Computed values

According to a mean-field microkinetic model on rev-vdW-DF2 (worse than guessing on published processes), thermal ALD of NiSi on Ni/Si-terminated NiSi(111) from NiCp(NO), then SiCl4, then H2 (doses: 10 Pa for 2 s then 100 Pa for 10 s then 100 Pa for 10 s, with 5 s purges) (remark: this model missed its lab check; the model has no sink for the precursor's carbon, so any that stays limits growth; saturation is unsure, as dense layers rebuild the surface; no growth of NiSi, with solid C favoured; that may be false, as this functional puts deposition too far uphill; not yet steady) has a net Ni gain per ALD cycle at a substrate temperature of 200 °C of 0.058 atoms/nm² and a net Si gain per ALD cycle at a substrate temperature of 200 °C of 0.00 atoms/nm².
At the a mean-field microkinetic model on rev-vdW-DF2 (worse than guessing on published processes) level, thermal ALD of NiSi2 on Si-terminated NiSi2(111) from Ni(dmap)2, then SiH2Cl2 (doses: 10 Pa for 2 s then 100 Pa for 10 s, with 5 s purges, dmap: 1-dimethylamino-2-propoxide) (remark: this model missed its lab check; growth from the precursor alone may be false; the model has no sink for the precursor's carbon, so any that stays limits growth; some by-products' volatility is assumed; saturation is unsure, as dense layers rebuild the surface; no growth of NiSi2, with solid SiO2 favoured; that may be false, as this functional puts deposition too far uphill) shows a net Ni gain per ALD cycle at a substrate temperature of 100 °C of 0.00 atoms/nm², a net Si gain per ALD cycle at a substrate temperature of 100 °C of 0.00 atoms/nm², a net Ni gain per ALD cycle at a substrate temperature of 200 °C of 0.00 atoms/nm², a net Si gain per ALD cycle at a substrate temperature of 200 °C of 0.00 atoms/nm², a net Ni gain per ALD cycle at a substrate temperature of 400 °C of 0.00 atoms/nm² and a net Si gain per ALD cycle at a substrate temperature of 400 °C of 0.0072 atoms/nm².
According to a mean-field microkinetic model on rev-vdW-DF2 (worse than guessing on published processes), thermal ALD of Ni2Si on Ni-terminated δ-Ni2Si(100) (axes b < a < c) from Ni(iPr-amd)2, then Si2H6 (doses: 10 Pa for 2 s then 100 Pa for 10 s, with 5 s purges, iPr-amd: N,N'-diisopropylacetamidinate) (remark: this model missed its lab check; growth from the precursor alone may be false; the model has no sink for the precursor's carbon, so any that stays limits growth; saturation is unsure, as dense layers rebuild the surface; self-limited growth, off the film's composition, with solid C favoured; the amount may depend on the film's assumed reach) has a net Ni gain per ALD cycle at a substrate temperature of 100 °C of 12 atoms/nm², a net Si gain per ALD cycle at a substrate temperature of 100 °C of 24 atoms/nm², a net Ni gain per ALD cycle at a substrate temperature of 200 °C of 8.4 atoms/nm² and a net Si gain per ALD cycle at a substrate temperature of 200 °C of 17 atoms/nm².